{"formula": "RhRu2(001)", "sg": "C2/c", "case": "6.4 Å thick layer", "xc": "PET-MAD-S 1.6 (machine-learned potential)", "surface energy per unit area [J m-2]": 2.7}
{"formula": "NaK2N9", "sg": "C2/m", "xc": "DFT-LDA", "remark": "doubtful: it includes the strain energy of another functional's geometry", "energy of mixing ΔE_mix (reference states: NaN3 and KN3, both in space group C2/m) [meV atom⁻¹]": 4.386}